DFT results

additional gold atom in the amorphous As<sub>2</sub>Se<sub>3</sub> matrix, charge +3, mean over cells' lowest sites by r²SCAN (remark: this method missed its lab check; a learned potential made the glass; the guest binds to a flaw of the glass in some cells) → distance from Au to its nearest atom 2.42 Å
aluminium (Al) [Fm-3m], substitutional Au on the Al site at the maximum of the generalized stacking fault energy (GSFE) curve for 1/6[11-2] slip on the (111) plane by r²SCAN → distance from Au to its nearest atom (on the site nearest the fault plane) 2.75 Å, distance from Au to its nearest atom (far from the fault) 2.83 Å, relaxation volume (far from the fault) 0.5 Å³
molybdenum (Mo) [Im-3m], Au_Mo at the 1/2⟨111⟩ edge dislocation, Burgers vector 1/2⟨111⟩, line along ⟨112⟩, glide plane (110), one defect per 7.7 Å of line by GGA-PBEsol → distance from Au to its nearest atom (in the bulk) 2.78 Å, Löwdin charge of Au (in the bulk) 0.59 e